When GaAlN2 (space group P3m1) (+2% uniaxial strain along [0001], other dimensions held) is calculated with HSE06@PBE, the theoretical bandgap is 3.8 eV.
When Nb<sub>2</sub>WHfO<sub>8</sub> (space group C2/m) (constrained to the Nb<sub>2</sub>WVO<sub>8</sub> lattice) is calculated with DFT (PBE), the theoretical bandgap is 0.0 eV.
When HfGe<sub>4</sub>SiN<sub>8</sub> (space group C2/m) (ε_[001] = -0.75%, uniaxial) is calculated with DFT (PBEsol), the lattice parameter a is 10.23 Å, the b is 5.875 Å, the lattice parameter c is 5.866 Å, the D<sub>calc</sub> is 7.008 g/cm3, the mean nearest-neighbour distance is 1.925 Å and the shortest N–X distance (X in the first shell) is 1.860 Å.
We ran MACE-MPA-0 (machine-learned potential) on Zn<sub>2</sub>HfSnO<sub>6</sub> (space group R3) ((0001) plane strained biaxially by +2%) (remark: doubtful) and found that its total energy per atom referenced to zero strain is 9.449 meV/atom and its direction-averaged in-plane stress σ<sub>ip</sub> (positive for tension) is 6.330 GPa.
We ran SevenNet-0 (machine-learned potential) on La<sub>2</sub>Ti<sub>3</sub>AuSi<sub>4</sub> (space group P-4m2) and found that its cell volume per atom is 20 A^3/atom.
We ran PET-OMAD-S (machine-learned potential) on HfTi<sub>3</sub>Si<sub>3</sub>Ge (space group Pm) (remark: without LO-TO splitting) and found that its highest-frequency Γ mode without LO–TO splitting is 438 cm-1.
We ran SevenNet-l3i5 (machine-learned potential) on Hf<sub>8</sub>C<sub>5</sub> (space group R-3m) and found that its lowest optical-branch frequency at the BZ center (negative for an imaginary mode) is 104.6 cm-1.
When CoNiGeSi (space group Pmc2<sub>1</sub>) is calculated with DFT (PBE), the maximum first-shell bond length around silicon is 2.739 Å.
We ran AM05 on zinc-blende SiGe (space group F-43m) and found that its cell volume per atom is 21 A^3/atom.
We ran WC on Hf<sub>2</sub>TiMoSi<sub>4</sub> (space group Pm) and found that its DOS within ~0.2 eV of E<sub>F</sub> is 0.533 states/eV per atom.
When SnGeO<sub>4</sub> (space group Cmmm) (ε_[010] = +0.75%, uniaxial) is calculated with HSE06@PBE, the theoretical minimum vertical band gap is 2.308 eV.
We ran DFT (PBEsol) on In3SbS3 (space group R3c) (on the lattice of Ag3SbS3) and found that its theoretical bandgap is 0.7 eV.
We ran DFT (r2SCAN) on W3Mo5N8 (space group P-6m2) (at 4 GPa) and found that its lattice parameter a is 2.836 Å, its lattice parameter c is 22.92 Å, its D<sub>calc</sub> is 11.89 g/cm3, its mean nearest-neighbour distance is 2.152 Å, its shortest W–X distance (X in the first shell) is 2.134 Å and its maximum first-shell bond length around tungsten is 2.250 Å.
When Sr<sub>2</sub>PbTi<sub>3</sub>O<sub>9</sub> (space group P4/mmm) (at p = 4 GPa) is calculated with DFT (PBE), the m<sub>e</sub>* is 0.61 mₑ.
When BaTaO3 (space group Pm-3m) (+1% biaxial strain in the (111) plane) is calculated with DFT-LDA, the DOS within ~0.2 eV of E<sub>F</sub> is 0.222 states/eV per atom, the total energy per atom referenced to zero strain is 2.380 meV/atom and the direction-averaged in-plane stress σ<sub>ip</sub> (positive for tension) is 3.053 GPa.
We ran DFT (PBE) on SnSi<sub>7</sub> (space group P-43m) (+1% biaxial strain in (001), no Poisson relaxation) and found that its mean nearest-neighbour distance is 2.429 Å, its shortest Sn–X distance (X in the first shell) is 2.562 Å and its maximum first-shell bond length around tin is 2.562 Å.
We ran DFT (PBEsol) on GeHgTe<sub>2</sub> (space group R-3m) and found that its DOS within ~0.2 eV of E<sub>F</sub> is 0.386 states/eV per atom and its mean Fermi velocity ⟨v<sub>F</sub>⟩ is 8.883 10⁵ m/s.
We ran PBE+D3(BJ) on AlB<sub>2</sub>As<sub>3</sub> (space group P-3m1) (at p = 4.5 GPa) (remark: doubtful: the k-mesh, or the interpolation on it, may be too coarse) and found that its ΔV/V<sub>0</sub> is -7.257 %.
We ran DFT (r2SCAN) on CsCl-type CsI (space group Pm-3m) (at p = 2 GPa) and found that its lattice parameter a is 4.433 Å, its D<sub>calc</sub> is 4.953 g/cm3, its mean nearest-neighbour distance is 3.839 Å, its shortest Cs–X distance (X in the first shell) is 3.839 Å, its maximum first-shell bond length around cesium is 3.839 Å and its ΔV/V<sub>0</sub> is -11.30 %. As measured, CsI (CsCl type, Pm-3m) at ambient pressure has a = 4.567 Å (powder, 300 K, X-ray diffraction). As measured, CsI (Pm-3m) has a density of 4.53 g/cm³ (undoped).
We ran PET-OMat-S (machine-learned potential) on hexagonal Na3Sb (space group P63/mmc) (+2% uniaxial strain along [1-100]) and found that its lowest optical-branch frequency at the BZ center (negative for an imaginary mode) is 39.45 cm-1.
When Ge3Si (space group R3m) is calculated with DFT (PBEsol), the lowest optical-branch frequency at the BZ center (negative for an imaginary mode) is 64.99 cm-1.
When rock-salt AlAs (space group Fm-3m) ((001) plane strained biaxially by -1.5%) is calculated with DFT (PBE), the DOS within ~0.2 eV of E<sub>F</sub> is 0.375 states/eV per atom, the mean Fermi velocity ⟨v<sub>F</sub>⟩ is 7.456 10⁵ m/s, the total energy per atom referenced to zero strain is 5.080 meV/atom and the direction-averaged in-plane stress σ<sub>ip</sub> (positive for tension) is -3.073 GPa.
We ran PET-OMat-S (machine-learned potential) on rock-salt HfN (space group Fm-3m) (+2.4% biaxial strain in (001), no Poisson relaxation) (remark: without LO-TO splitting) and found that its highest-frequency Γ mode without LO–TO splitting is 467 cm-1.
We ran DFT (r2SCAN) on Pb<sub>2</sub>ZrSnO<sub>6</sub> (space group Pmm2) (ε_[100] = -0.75%, uniaxial) and found that its m<sub>e</sub>* is 0.36 mₑ.